With transition-state theory on optB88-vdW//r2SCAN+rVV10, we obtain for Hf(NO3)4 adsorbed on a full inhibitor layer of butanethiol (bound by BuSH → C4H9S* + ½ H2; 5.7 per nm²) on clean (0001) surface of ruthenium (cell footprint 1.57 nm²) (remark: not checked against measurements; the adsorbed precursor is ionized, so this holds only at about one per cell; with estimated vibrations) a Arrhenius activation energy of molecular desorption (250 °C) of 0.91 eV, a log10 of the rate constant of molecular desorption in s⁻¹ (150 °C) of 6.7, a log10 of the rate constant of molecular desorption in s⁻¹ (250 °C) of 8.8 and a log10 of the rate constant of molecular desorption in s⁻¹ (350 °C) of 10.2.
Calculations on H2O adsorbed on a full inhibitor layer of 1,2,4-triazole (bound by triazole + OH* → C2H2N3* + H2O; 3.4 per nm²) on amorphous SiO2 with 4.1 OH per nm² (1.45 nm² cell) with transition-state theory on rev-vdW-DF2//r2SCAN+rVV10 (remark: r2SCAN+rVV10 missed its lab check on layers' densities and losses; one patch of a glass that a learned potential made; the slab has a lower form) yield a Arrhenius activation energy of molecular desorption (250 °C) of 0.53 eV, a log10 of the rate constant of molecular desorption in s⁻¹ (150 °C) of 10.8, a log10 of the rate constant of molecular desorption in s⁻¹ (250 °C) of 12.0 and a log10 of the rate constant of molecular desorption in s⁻¹ (350 °C) of 12.8.